compound  case  theory  remark  initial-state Ga 1s binding energy relative to the average for gallium in the defect-free film [eV]  Ga 1s binding energy shift in the initial-state approximation, relative to the same atom without the defect [eV]
low-density amorphous InGaZnO4 (5.24 g/cm³)  Ga atom (bonded to 4 O; 2.60 Å from the defect) at interstitial H (charge -1; as a hydroxyl; nearest metals Zn at 2.4 Å, Ga at 2.6 Å, In at 2.6 Å, In at 2.7 Å and Ga at 2.9 Å)  r2SCAN meta-GGA  not checked against measurements; a learned potential made the glass; metals trap two of the electrons, and in HSE06 such forms are almost never as stable as charge +1; without the cell's charged background, about 0.2 eV higher per unit of positive charge; with the core hole its sign may differ  0.12  0.19